NaB6C in Amm2, +2% biaxial strain in the (001) plane by r²SCAN → electron effective mass 0.35 mₑ
CoNiGe2Si2 in R3m, +3% biaxial strain in the (0001) plane, other dimensions held by r²SCAN (remark: doubtful) → E(ε) − E(0) 25.04 meV/atom
tetragonal V2ZrCo3 in P4/mmm, No. 123 by N12 → magnetization M 0.25 μB per atom
Sn2Mg2SeTe3 in P3m1 by HSE06 → computed lowest direct bandgap 0.894 eV
tetragonal Sn2SiGeO8 in I-4m2, No. 119 by GGA-PBEsol → cell volume per atom 11.1 A^3/atom
trigonal As2Se3 in P-3m1, No. 164 by rev-vdW-DF2 → ΔHf -0.12 eV per atom; vs expt.: As2Se3 (phase not stated): formation enthalpy -102.6 kJ/mol
BaSrMg4O6 in C2/m by evGW0@PBEsol → computed band gap 4.32 eV
orthorhombic LaAuOS in Cmme, No. 67 by GGA-PBEsol → unit-cell parameter a 5.793 Å, cell parameter along the b axis 5.794 Å, lattice constant c 8.950 Å, D_calc 8.489 g/cc, mean nearest-neighbour (NN) spacing 2.364 Å
orthorhombic VOBr2 in Immm, No. 71, ferromagnetic (110) sheets with alternating magnetization by LDA (remark: doubtful: it includes the strain energy of another functional's geometry) → energy relative to the solution obtained from ferromagnetic initial spins -8.37 meV per V atom
Mg2SbAs3 in Cmc21 by GGA-PBEsol → frequency of the lowest Γ-point optical mode (negative values denote imaginary frequencies) 32.82 1/cm
monoclinic Ba4Ca2SnGeTe8 in C2/m, No. 12, shear strain of +3% between the [001] and [010] directions by GLLB-SC → computed band gap 2.56 eV
KTlMnSnI6 in R3 by r²SCAN → cell volume per atom 41.2 A^3/atom